According to r2SCAN+D3(BJ), Mo$_{3}$WSSe$_{7}$ (Pm) has a formation energy of -0.8 eV/atom.
At the LDA level, AlCo$_{3}$Ti$_{2}$ (P4/mmm) (remark: doubtful: it includes the strain energy of another functional's geometry) shows a formation energy of -0.5 eV/atom.